Simulation summary

Within r²SCAN+rVV10, the reaction AcOH → C2H3O* + O* + H* (in which further bonds part too; AcOH = acetic acid) on clean (110) surface of molybdenum (1.12 nm² supercell) (remark: this method missed its lab check on barriers) is found to have a transition-state energy referenced to the reactants at infinite separation of -1.41 eV.
Within HSE06-D3(BJ)//r²SCAN+rVV10, the reaction Mo(MeCp)(CO)2(NO) → Mo(MeCp)(CO)(NO)* + CO (Mo(MeCp)(CO)2(NO) = dicarbonyl(methylcyclopentadienyl)(nitrosyl)molybdenum) at a full inhibitor layer of acetylacetone (enol) (bound by Hacac + NH2* → C5H7O2* + NH3; 3.4 per nm²) on amorphous Si₃N₄ surface with 4.3 NH₂ nm⁻² and 4.3 NH nm⁻² (1.16 nm² supercell) (remark: not checked against measurements; from a constrained structure, not a true saddle; its edge-sharing tetrahedra may be unusually reactive; one patch of a glass that a learned potential made; the slab has a lower form) is found to have a transition-state energy referenced to the reactants at infinite separation of 4.21 eV, an activation barrier from the adsorbed state of 4.86 eV and a ΔE_TS = E_TS(with inhibitor) − E_TS(without inhibitor), best site on each surface of 3.93 eV.
The reaction OH* + PhPO3H2 → C6H6O3P* + H2O (PhPO3H2 = phenylphosphonic acid) on OH-terminated amorphous Al₂O₃ (7.2 OH nm⁻²) (1.11 nm² supercell) was studied in r²SCAN+rVV10 (remark: this method missed its lab check on barriers; one patch of a glass that a learned potential made; the slab has a lower form), where its transition-state energy referenced to the reactants at infinite separation equals -2.10 eV.
Within HSE06-D3(BJ)//r²SCAN+rVV10, the reaction O-H* + Ru(tmm)(CO)3 → O-Ru(CO)3(tmm·H)* (Ru(tmm)(CO)3 = tricarbonyl(trimethylenemethane)ruthenium) at a full inhibitor layer of benzotriazole (bound by benzotriazole + OH* → C6H4N3* + H2O; 2.1 per nm²) on amorphous SiO2 with 4.1 OH per nm² (1.45 nm² cell) (remark: not checked against measurements; one patch of a glass that a learned potential made; the slab has a lower form) is found to have a transition-state energy referenced to the reactants at infinite separation of 0.73 eV, an activation barrier from the adsorbed state of 1.57 eV, a ΔE_TS = E_TS(with inhibitor) − E_TS(without inhibitor), best site on each surface of 0.61 eV and a ΔE_r for forming the adsorbed products from the non-interacting reactants of -0.64 eV.
The reaction O-H* + WCl5 → O-WCl4* + HCl on OH-terminated amorphous HfO₂ (6.7 OH nm⁻²) (1.19 nm² supercell) was studied in HSE06-D3(BJ)//r²SCAN+rVV10 (remark: r2SCAN+rVV10 missed its lab check on barriers; a higher saddle may lie on the way; one patch of a glass that a learned potential made; other bonds change too; the saddle may be that of another motion), where its transition-state energy referenced to the reactants at infinite separation equals -2.45 eV.
Within optB88-vdW//r²SCAN+rVV10, the reaction Hf(OiPr)4 → Hf(OiPr)3* + OiPr* (Hf(OiPr)4 = tetraisopropoxohafnium) at a full inhibitor layer of aniline (bound by aniline → C6H6N* + ½ H2; 2.0 per nm²), less one molecule per cell, on clean (110) surface of tungsten (1.48 nm² supercell) (remark: not checked against measurements; an unconfirmed saddle) is found to have a transition-state energy referenced to the reactants at infinite separation of -2.44 eV, an activation barrier from the adsorbed state of 0.60 eV and a ΔE_TS = E_TS(with inhibitor) − E_TS(without inhibitor), best site on each surface of 0.62 eV.
The reaction [CH3S]* + HfCp(NMe2)3 → NMe2* + [CH3S]Hf(C5H5)(NMe2)2 (HfCp(NMe2)3 = (cyclopentadienyl)tris(dimethylamido)hafnium) at a full inhibitor layer of methanethiol (bound by MeSH → CH3S* + ½ H2; 6.3 per nm²) on clean (0001) surface of ruthenium (1.57 nm² supercell) was studied in r²SCAN+rVV10 (remark: not checked against measurements; from a constrained structure, not a true saddle), where its transition-state energy referenced to the reactants at infinite separation equals 2.41 eV and its activation barrier from the adsorbed state equals 3.11 eV.
The reaction [C6H5S]* + HfCp(NMe2)3 → NMe2* + [C6H5S]Hf(C5H5)(NMe2)2 (HfCp(NMe2)3 = (cyclopentadienyl)tris(dimethylamido)hafnium) at a full inhibitor layer of benzenethiol (bound by PhSH → C6H5S* + ½ H2; 5.4 per nm²), less one molecule per cell, on clean (111) surface of copper (1.48 nm² supercell) was studied in rev-vdW-DF2//r²SCAN+rVV10 (remark: not checked against measurements; a higher saddle may lie on the way; a surface atom is drawn up, over an unknown barrier; an inhibitor lifts off the surface, over an unknown barrier; from a constrained structure, not a true saddle), where its transition-state energy referenced to the reactants at infinite separation equals 1.43 eV and its activation barrier from the adsorbed state equals 2.01 eV.
The reaction Si-CH3 + NH3 → Si-NH2 + CH4 of one molecule with one Si-CH3 bond in organosilicate glass (SiCOH) with two methyl groups to three Si (modelled as Si27C18O45H54) (at one 1.83 Å bond picked as typical, with the attacked Si bonded to 3 O and 1 C, and the leaving C to 3 H and 1 Si at angles of 108°, 111° and 113° to the bond) was studied in rev-vdW-DF2 on r²SCAN+rVV10 geometries (remark: barely checked against measurements; the glass is a bond-switching model; probably about 0.2 eV too low, to judge by coupled cluster on molecules), where its E_TS (vs. free gas + empty glass) equals 2.25 eV and its ΔE‡ relative to the molecule's lowest minimum beside the bond equals 2.44 eV.
Within rev-vdW-DF2//r²SCAN+rVV10, the reaction HfCl4 → HfCl3* + Cl* at a full inhibitor layer of acetylacetone (enol) (bound by Hacac + OH* → C5H7O2* + H2O; 2.8 per nm²) on wurtzite-type CoO(0001) surface with a bridging OH coverage of 5.7 nm⁻² (model of the native oxide of Co) (1.40 nm² supercell) (remark: not checked against measurements; an unconfirmed saddle; this method nearly closes the oxide's gap) is found to have a transition-state energy referenced to the reactants at infinite separation of -2.21 eV and a ΔE_TS = E_TS(with inhibitor) − E_TS(without inhibitor), best site on each surface of 0.14 eV.
The reaction Si-O + NH3 → Si-NH2 + H-O of one molecule with one Si-O bond in Si₄₀O₇₀ model of amorphous SiOₓ with x = 1.75 (one representative site, d(Si–O) = 1.61 Å, ∠Si–O–Si = 142°, attacked Si bound to 4 O, leaving O to 2 Si) was studied in r²SCAN+rVV10 (remark: barely checked against measurements; the glass is a bond-switching model; probably about 0.2 eV too low, to judge by coupled cluster on molecules), where its E_TS (vs. free gas + empty glass) equals 1.63 eV.
Within r²SCAN on r²SCAN+rVV10 geometries, the reaction Si-H + HF → Si-F + H2 of one molecule with one Si-H bond in SiN:H (Si-rich, amorphous, H content 13 at.%, model Si₅₂N₅₆H₁₆) (at one 1.49 Å bond picked for a low transition state, with the attacked Si bonded to 1 H, 2 N and 1 Si, and the leaving H to 1 Si) (remark: barely checked against measurements; the glass is a bond-switching model; probably about 0.2 eV too low, to judge by coupled cluster on molecules) is found to have an E_TS (vs. free gas + empty glass) of 0.64 eV and a ΔE‡ relative to the molecule's lowest minimum beside the bond of 1.11 eV.
Within optB88-vdW//r²SCAN+rVV10, the reaction MoCp2H2 → MoH2(C5H5)* + C5H5* (MoCp2H2 = bis(cyclopentadienyl)dihydridomolybdenum) at a full inhibitor layer of butanethiol (bound by BuSH → C4H9S* + ½ H2; 5.6 per nm²) on bare TiN(100) (1.78 nm² cell) (remark: not checked against measurements; from a constrained structure, not a true saddle; the inhibitors move aside, over an unknown barrier; the reference layer relaxed to a lower form) is found to have a transition-state energy referenced to the reactants at infinite separation of 7.49 eV, an activation barrier from the adsorbed state of 8.02 eV and a ΔE_TS = E_TS(with inhibitor) − E_TS(without inhibitor), best site on each surface of 9.44 eV.